First-principles data

crystal & space group & system & functional & result & expt. \\
\hline
YSeO & Cmce & - & GGA-PBEsol & bulk modulus K 104 GPa & - \\
Zr2N2Se & #194 & -0.5% biaxial strain in the (0001) plane & AM05 & E_strained − E_unstrained 0.861 meV per atom; mean biaxial stress (tension positive) -1.702 GPa & - \\
Ba2Cu3AgO4 & #12 & +2% uniaxial strain along [010] & AM05 & computed smallest valence-to-conduction band gap at the same k-point 1.464 eV & - \\
CsRb2InI6 & #146 & - & DD-RSH-CAM & computed band-gap energy 4.29 eV & - \\
HfMnCoGe & #216 & - & PET-OMat-S (machine-learned potential) & volume 13.5 Å³ per atom & - \\
KGeAs & #156 & - & PET-OMat-S (machine-learned potential) & lowest Γ-point phonon frequency excluding acoustic modes (imaginary reported as negative) 85.02 1/cm & - \\
Sn2GeSiO8 & #12 & - & GGA-PBEsol & long-wavelength refractive index n∞ averaged over polarisation directions 2.086 & - \\
Ga3AlP2As2 & #156 & +0.8% uniaxial strain along [1-100] & GGA-PBEsol & E_strained − E_unstrained 0.526 meV per atom; tension-positive uniaxial stress 0.984 GPa & - \\
NbAg4 & I4/m & - & r²SCAN & ρ 10.09 g cm⁻³; mean nearest-neighbor separation 2.858 Å; cell parameter a 6.409 Å; c 4.200 Å; ⟨d⟩ from the Ag site to its 12 NNs 2.902 Å & - \\
Ca3MgO4 & #47 & - & HSE & volume 12.8 Å³ per atom & - \\
TiIr5P & #123 & - & GGA-PBEsol & bulk modulus K 312 GPa & - \\
Ba3Se & R-3m & - & GGA-PBEsol & volume 49.9 Å³ per atom & - \\
ZrGe2 & #63 & - & LAK & density of states within about 0.2 eV of the Fermi energy 0.270 states/eV per atom & - \\
GaInNAs & Pmn21 & -1% biaxial strain in the (001) plane & GGA-PBEsol & volume 18.5 Å³ per atom & - \\
Rb2AlF6 & #164 & on the lattice of K2AlF6 & HSE & lowest Γ-point phonon frequency excluding acoustic modes (imaginary reported as negative) 60.16 1/cm & - \\
Cd3ZnS2Te2 & R3m & - & Stillinger-Weber (force field) & lowest Γ-point phonon frequency excluding acoustic modes (imaginary reported as negative) 44.51 1/cm & - \\
MgNi2In & #123 & - & SOGGA & volume 14.1 Å³ per atom & - \\
MgCdSSe & #25 & at 0.5 GPa & r²SCAN & longest Mg–X distance (X = first-shell neighbor) 2.551 Å; ΔV/V0 -0.872 % & - \\
L1₁-ordered PtCu & - & - & r²SCAN & cell parameter a 2.716 Å; c 12.79 Å; ρ 15.77 g cm⁻³; mean nearest-neighbor separation 2.646 Å & a = 2.7, c = 12.9 Å (L1_1 (rhombohedral, ordered)); PtCu (rhombohedral mineral, R-3m): density = 15.63 g/cm³ (calculated from X-ray cell) \\
Na2HgTe2 & #11 & - & GGA-PBEsol & volume 27.6 Å³ per atom & - \\
HgSbO2F & #11 & - & rVV10 & lowest Γ-point phonon frequency excluding acoustic modes (imaginary reported as negative) 42.42 1/cm & - \\
LiTaIrAl & #216 & at 8 GPa & MACE-MPA-0 (machine-learned potential) & volume 14.0 Å³ per atom & - \\
MgPb5ZnTe7 & #160 & - & HSE & computed smallest valence-to-conduction band gap at the same k-point 1.456 eV & - \\
Zn3STe2 & P3m1 & - & r²SCAN & computed band-gap energy 0.86 eV & - \\